crystal; symmetry; system; functional; calculated E_gap [eV]; measured
CsHgSe₃Y; Cmcm, orthorhombic; +1.5% [010] uniaxial strain, lateral dimensions fixed; GW (G0W0 from HSE06); 2.77; unstrained CsHgSe3Y (orthorhombic, Cmcm): band gap 2.54 eV (single crystal, (001) face, measured on (001) crystal face)
Ga4AlP3Sb2; Imm2; -; PBEsol; 0.43; -
HINa₂; P4/mmm, tetragonal; -; PBEsol+D3; 2.79; -
Co₂Fe₉Ni; P4/mmm, tetragonal; -; HSEsol; 0.00; -
BSSb; R3̄m, rhombohedral; in the SbBSe lattice; HISS; 0.00; -
Ga₂MgO₆Sn; P3̄m1, trigonal; -; evGW0@r2SCAN; 3.08; -
2H-NbSe₂; P6₃/mmc, hexagonal; uniaxial strain ε = +1.5% along [11̄00]; HISS; 0.00; unstrained NbSe2 (2H, P63/mmc): band gap 0 eV (a metal, no gap)
AuCu₉Sn₂; P4/mmm, tetragonal; in the Pd₉AuSn₂ lattice; HISS; 0.00; -
Mn₂O₆TiZn; R3, rhombohedral; (0001) in-plane biaxial strain of -1.5%; PBEsol; 0.38; -
ordered Ga₀.₅Al₀.₅S; P6̄m2, hexagonal; -; B1WC; 2.26; -
Al₅As₄In₂P₃; R3m, rhombohedral; at 0.5 GPa; r2SCAN; 1.09; -
ordered Cd₀.₈Zn₀.₂Se; I4̄, tetragonal; (001) in-plane biaxial strain of -3.6%; SCAN0; 2.37; -